Calculated properties

- HF2⁻ attack on Si(SiH3)3–Br (molecular model of silicon after a halogen etch) in water with rupture of the Si–Br bond, 1 extra explicit H2O, etchant concentration 1 mol/L, stepwise via adduct: ωB97M-V/SMD//B3LYP-D4 (remark: this method missed its lab check; no saddle was found, so a constrained structure stands in for it; with so few waters the separated reactants lie too high, so the etchant seems too reactive) electronic energy of TS1 (Si–F bond formation) relative to the isolated reactants -24.5 kJ/mol, electronic energy of TS2 (Si-Br bond cleavage) relative to the separated reactants -72.3 kJ/mol
- F⁻-mediated splitting of SiF3-OSiH3 (SiO2 model cluster) at its Si–O bond under aqueous conditions, plus 6 explicit H2O, etchant conc. 1 M, proceeding associatively: ωB97M-V/SMD//B3LYP-D4 (remark: this method missed its lab check; no saddle was found, so a constrained structure stands in for it) electronic energy of TS1 (Si–F bond formation) relative to the isolated reactants -31.6 kJ/mol